Computed values

compound; symmetry; theory; remark; formation energy [eV per atom]; observed
Ti2SSe3; P21/m; r²SCAN+rVV10; doubtful: it includes the strain energy of another functional's geometry; -1.2; -
MnRhZn6; Fm-3m, #225; MACE-MPA-0 (machine-learned potential); -; -0.2; -
Sn3Cd3S2Te4; Pm, #6; MACE-MPA-0 (machine-learned potential); -; -0.4; -
ZrTaCrC; P-6m2, #187; WC; doubtful: it includes the strain energy of another functional's geometry; -0.1; -
PbHgSSe; P3m1, #156; HSE06; -; -0.3; -
RbK2P; Pm-3m, #221; HSE06; doubtful: it includes the strain energy of another functional's geometry; 0.0; -
GdAgOS; P4/nmm, #129; PBEsol; -; -2.0; -
HgMg4S5; I-4, #82; PBEsol; -; -1.2; -
WCo5; Cmmm, #65; PBEsol; -; 0.0; -
RuCrCoGa; F-43m, #216; PBEsol; -; -0.1; -
Hf2VS2Se4; P3m1, #156; r²SCAN+rVV10; doubtful: it includes the strain energy of another functional's geometry; -1.4; -
MoCo6Ti5; Cmmm; r2SCAN; -; -0.4; -
Mn2Fe3Ni5; P4/mmm, #123; r2SCAN; doubtful: it relaxed to a cell whose proportions differ from the given one's by over 8%; -0.1; -
Ca3Ag2Sn2Sb4; P-3m1, #164; rev-vdW-DF2; -; -0.5; -
NaZrPO5; C2/c, #15; TM; doubtful: it includes the strain energy of another functional's geometry; -2.8; -
Ba3Cu6SiGe2; C2/c, #15; HSE06; doubtful: it includes the strain energy of another functional's geometry; -0.3; -
C5H4Br2OS2; C2/c; r²SCAN+D3(BJ)-ATM; -; -0.2; -
BaLi2Ga; R-3m, #166; vdW-DF-C09; -; -0.2; -
LiHfRhPb; F-43m, #216; r2SCAN; -; -0.5; -
Lu2ZnGe2; Immm, #71; r2SCAN; -; -0.7; -
MnNi2InN; P4/mmm, #123; PBEsol; -; -0.2; -
Ru3Pd3Al5Sn; Cmm2, #35; PET-OMAD-S (machine-learned potential); -; -0.7; -
PdCu2F5; C2/m, #12; PBEsol; -; -1.1; -
SnNi4S4; I-42m, #121; LDA; doubtful: it includes the strain energy of another functional's geometry; -0.2; -
B2PAs; I-42d; HSE06; -; -0.3; -
InPbI3; Cmcm, #63; r2SCAN; -; -0.8; -
Ca2Au3As4; P4mm; mBEEF; -; -0.5; -
TiCu2Al; Pm-3m; BEEF-vdW; doubtful: it includes the strain energy of another functional's geometry; -0.2; -
CuSn2; Fm-3m, #225; RPA@r²SCAN; -; 0.0; -
VO; P6_3mc, #186; r2SCAN; -; -1.8; VO (face-centred cubic, Fm-3m): formation enthalpy = -431.8 kJ/mol (298 K)
Co2Pt4AuPd; P4mm, #99; r2SCAN; -; -0.1; -
Pd2Ni2Al; I4/mmm; SCAN; doubtful: it includes the strain energy of another functional's geometry; -0.4; -